A tantalum-on-niobium substitution in YNbSi4 in No. 5 (1 out of 5) was studied in DFT (PBE) (remark: doubtful: it includes the strain energy of another functional's geometry), where its substitution energy E_sub equals 0.29 eV.

Within DFT (PBEsol), a carbon-on-nitrogen substitution (next to 3 Al and 3 Sc) in ScAlN2 in No. 12 (1 out of 24) is found to have a substitution energy E_sub of 4.24 eV.

A phosphorus-on-selenium substitution (site 1 of 4) in In3GaSe4 in No. 156 (1 out of 16) was studied in PBE+D3(BJ), where its substitution energy E_sub equals 1.68 eV.

A gallium-on-tin substitution in SnSi2C3 in No. 156 (1 out of 4) was studied in RPBE (remark: doubtful: it includes the strain energy of another functional's geometry), where its substitution energy E_sub equals -0.89 eV.

Within MACE-MPA-0+D3(BJ) (machine-learned potential), Pb substituting for In in InAlO3 in R32 (1 in 8) is found to have a substitution energy E_sub of 2.58 eV.

A tungsten-on-niobium substitution in NbAs in No. 187 (1 out of 18) was studied in PET-MAD-S 1.6 (machine-learned potential), where its substitution energy E_sub equals 1.68 eV.

Within r2SCAN+rVV10, a lithium-on-sodium substitution (site 3 of 3) in Na5Cl4Br in No. 12 (1 out of 15) (remark: doubtful: it includes the strain energy of another functional's geometry) is found to have a substitution energy E_sub of 0.19 eV.

Within MACE-MPA-0 (machine-learned potential), a gallium-on-silicon substitution in beta-Si3N4 (1 out of 12) is found to have a substitution energy E_sub of 3.08 eV.

P substituting for S (site 1 of 4) in NbMo3S8 in Pmm2 (1 in 16) was studied in DFT (LDA) (remark: doubtful: it includes the strain energy of another functional's geometry), where its substitution energy E_sub equals 2.13 eV.

Within DFT (LDA), a vanadium-on-hafnium substitution (site 2 of 3) in Hf3ZrS7Se in No. 1 (1 out of 6) (remark: doubtful: it includes the strain energy of another functional's geometry) is found to have a substitution energy E_sub of 2.83 eV.

Within DFT (PBE), a scandium-on-zirconium substitution in ZrCo2 in No. 227 (1 out of 8) (remark: doubtful: it includes the strain energy of another functional's geometry) is found to have a substitution energy E_sub of -0.11 eV.

Within PBE+D3(BJ), a zinc-on-gallium substitution in Ag2Ga2TeSe3 in No. 42 (1 out of 8) (remark: doubtful: it includes the strain energy of another functional's geometry) is found to have a substitution energy E_sub of 0.15 eV.